Simulation summary

| Formula | Space group | Case | Theory | Remark | Result |
|---|---|---|---|---|---|
| Ga3Bi | P63/mmc | (10-10) surface, 17.1 Å film | OFR2 | - | calculated band gap 0.0 eV |
| B2 IrYb | - | (110) surface, 9.3 Å slab | r2SCAN | doubtful | density of states within about 0.2 eV of the Fermi level 3.617 states/eV per atom |